SrAu₂SnSe₄ (I222); PET-OMat-S (machine-learned potential); wavenumber of the lowest-lying optical phonon at the Brillouin zone centre (negative if imaginary) 23.06 cm⁻¹
CsClF6 (R-3m); PET-MAD-S 1.6 (machine-learned potential); wavenumber of the lowest-lying optical phonon at the Brillouin zone centre (negative if imaginary) 39.79 cm⁻¹
CrGe₂F₆ (P-1); rVV10; wavenumber of the lowest-lying optical phonon at the Brillouin zone centre (negative if imaginary) 54.16 cm⁻¹
Zr6C3O2 (C2/m); DFT-PBEsol; wavenumber of the lowest-lying optical phonon at the Brillouin zone centre (negative if imaginary) 181.6 cm⁻¹
WP₄ (C2/c); PET-MAD-S 1.6 (machine-learned potential); wavenumber of the lowest-lying optical phonon at the Brillouin zone centre (negative if imaginary) 124.5 cm⁻¹
NaAgF2 (C2/m); DFT-PBEsol; wavenumber of the lowest-lying optical phonon at the Brillouin zone centre (negative if imaginary) 91.40 cm⁻¹
ScVO₃ (R-3); DFT-PBEsol; wavenumber of the lowest-lying optical phonon at the Brillouin zone centre (negative if imaginary) 185.2 cm⁻¹
Ga₂Al₂N₃P (R3m); DFT-PBEsol; wavenumber of the lowest-lying optical phonon at the Brillouin zone centre (negative if imaginary) 73.30 cm⁻¹
Pd₂SnSe₃ (P-3m1); PET-OMat-S (machine-learned potential); wavenumber of the lowest-lying optical phonon at the Brillouin zone centre (negative if imaginary) 66.93 cm⁻¹
MgIrRhAl (F-43m); PET-OMat-S (machine-learned potential); wavenumber of the lowest-lying optical phonon at the Brillouin zone centre (negative if imaginary) 164.5 cm⁻¹
ScGaO3 (C2/c); MACE-MPA-0 (machine-learned potential); wavenumber of the lowest-lying optical phonon at the Brillouin zone centre (negative if imaginary) 91.14 cm⁻¹
Pt₅Zn₄Ga (P4/mmm); DFT-PBEsol; wavenumber of the lowest-lying optical phonon at the Brillouin zone centre (negative if imaginary) 36.97 cm⁻¹